Calculated properties

gaseous Ge(SiMe3)Cl3, name: trichloro(trimethylsilyl)germane by binary-encounter-Bethe (BEB) theory on G0W0 levels//ωB97X-D3(BJ) (remark: not checked against measurements) => electron-impact total ionization cross section (TICS) at 100 eV 25.0 Å², electron-impact total ionization cross section (TICS) at 200 eV 19.1 Å², electron-impact total ionization cross section (TICS) at 500 eV 10.8 Å², electron-impact total ionization cross section (TICS) at 1000 eV 6.48 Å²